Simulation summary

compound, symmetry, case, method, remark, ω_max(Γ) [cm-1]
HfCo₅ intermetallic, Cmmm, -, SevenNet-0 (machine-learned potential), without LO-TO splitting, 226
GaInCaTe₂S₂, P1, -, r²SCAN, without LO-TO splitting, 345
ZrHfFe₂Mn₂Si₄, C222, [010]–[001] shear strain: +3.6%, PBEsol, without LO-TO splitting, 514
Sc₃CuGa₅ intermetallic, P6̄2m, -, PET-OMat-S (machine-learned potential), without LO-TO splitting, 233
zinc cadmium selenide ZnCd₂Se₃, P3m1, uniaxially strained by -1% along [0001], PET-OMAD-S (machine-learned potential), without LO-TO splitting, 229
yttrium scandium indium nitride YSc₂InN₄, Pmmm, -, PET-OMAD-S (machine-learned potential), without LO-TO splitting, 611
NbWPt₂ intermetallic, Pmmm, -, SevenNet-0 (machine-learned potential), without LO-TO splitting, 158
SrPdF6, Fm-3m, +1% biaxial strain in the (001) plane, HSEsol, without LO-TO splitting, 644
Ge₂SnS₂Te, P3m1, -, r²SCAN, doubtful: it relaxed to a cell whose proportions differ from the given one's by over 8%; without LO-TO splitting, 253
cesium potassium silver telluride CsKAg₂Te₂, P3̄m1, -, SevenNet-0+D3(BJ) (machine-learned potential), without LO-TO splitting, 135
Nb2Pt3, I4/mmm, on the lattice of Hf2Pt3, r²SCAN, without LO-TO splitting, 195
ZrCaP₂O₈, C2/m, at the lattice parameters of SrZrP₂O₈, PBEsol, without LO-TO splitting, 1164
LiPd₂In intermetallic, Fm3̄m, -, r²SCAN, without LO-TO splitting, 345
CdKI₂Br, P4/mmm, -, LDA, without LO-TO splitting, 176
Ta₂Nb₃Mn intermetallic, R3̄m, -, MACE-MPA-0 (machine-learned potential), without LO-TO splitting, 304
scandium manganese gold carbide Sc₂MnAuC, P4/mmm, under an applied pressure of 2 GPa, HSE06, not the ground state; without LO-TO splitting, 662
ZnHg₃Se₂Te₂, R3m, -, LDA, without LO-TO splitting, 193
RbLuRuH6, F-43m, -, PET-OMAD-S (machine-learned potential), without LO-TO splitting, 1805
MgCdSSe, R3m, ε_biax = +1.5% in the (0001) plane, r²SCAN, without LO-TO splitting, 360
strontium aluminum oxide SrAlO₃, Pm3̄m, -, WC, without LO-TO splitting, 663
Sr2MnSO6, Fm-3m, -, PET-OMat-S (machine-learned potential), not the ground state; without LO-TO splitting, 724
In₄NP₂As, Pmm2, -, PET-OMAD-S (machine-learned potential), without LO-TO splitting, 398
CuSnBi intermetallic, F4̄3m, under an applied pressure of 3 GPa, r²SCAN, without LO-TO splitting, 118
Zr₅VAu₂ intermetallic, P4̄m2, -, PET-OMat-S (machine-learned potential), not the ground state; without LO-TO splitting, 241